We ran PBEsol on r²SCAN+rVV10 geometries on a Pca2_1 ZrO2 (010) slab in vacuum (6 cation layers) (spontaneous polarization along c, 2×1 cell, bare surfaces, co-doped with 1 La (on Zr) and 1 H (interstitial) per 54 Å², dopants in the subsurface (second) cation plane) (remark: not checked against measurements) and found that its energy to dissolve hexagonal La2O3 along with H2O in the host and precipitate monoclinic ZrO2 is -1.013 eV per La and its vacuum-level step change ΔΔE_vac (doped minus undoped, dopant side minus opposite side) is -0.06 eV.
We ran r²SCAN on r²SCAN+rVV10 geometries on a freestanding (10-10)-oriented film of wurtzite AlN (P63mc, 6 cation layers thick) (p(3×2), clean surfaces, 1 La on Al sites per 92 Å², dopants in the central layers) (remark: not checked against measurements) and found that its solution energy (taking up rock-salt LaN and giving off wurtzite AlN) is 3.065 eV per La and its vacuum-level step change abs(ΔE_vac(doped) − ΔE_vac(undoped)) is 0.11 eV.